* zincblende GaP (space group F-43m), N-Mg pair (N_P–Mg_Ga), charge state -1: r2SCAN meta-GGA ⟨q_Bader⟩ over 3 Ga atoms at 2.5 Å from the defect centre 0.98 e, ⟨q_Bader⟩ over 3 P atoms at 3.2 Å from the defect centre -1.02 e, ⟨q_Bader⟩ over 5 P atoms at 3.8 Å from the defect centre -0.82 e, ⟨q_Bader⟩ over 5 Ga atoms at 4.1 Å from the defect centre 0.79 e, q_Bader(P) for one atom 4.5 Å from the defect center -0.81 e, ⟨q_Bader⟩ over 2 P atoms at 4.6 Å from the defect centre -0.81 e
* GaN(10-10) fully covered with Ga-NH2 and N-H groups (one NH2 per top Ga, one H per top N), surface Ga atom (bonded to 3 N, and to O of the adsorbate; 1.8 Å below the adsorbate-free surface's top heavy atom) beside reacted atomic O (turned into H2NO (with NH2 from the slab, on Ga)), adsorbed at an areal density of 1.01/nm²: r2SCAN on r2SCAN+rVV10 geometries (remark: other products may be lower) ground-state Bader charge of Ga 1.69 e, final-state Bader charge of Ga, including the core-hole charge 2.02 e
* bare CoSi2(111), ending in a Si-Co-Si trilayer, Ga atom (bonded to 3 Cl, and to Co of the surface) of intact adsorbed GaCl3, coverage 0.91 per nm²: r2SCAN on r2SCAN+rVV10 geometries (remark: partly dissociated, with a bond stretched by over 18%; at best metastable, as a reacted form is lower) ground-state Bader charge of Ga 1.07 e, final-state Bader charge of Ga, including the core-hole charge 1.12 e, gain in QTAIM electron population of the adsorbate due to the core hole (exaggerates the charge transfer) 0.85
* hydroxylated β-Ga2O3(010) surface with 5.8 terminal and 5.8 bridging OH groups per nm², surface Ga atom (bonded to 3 O, and to 2 F of the adsorbate; 1.5 Å below the adsorbate-free surface's top heavy atom) beside reacted MoF6 (split into F5MoO (with O from the slab, on Ga) and F (on Ga)), adsorbed at an areal density of 0.73/nm²: r2SCAN on r2SCAN+rVV10 geometries (remark: other products may be lower) ground-state Bader charge of Ga 2.00 e, final-state Bader charge of Ga, including the core-hole charge 2.42 e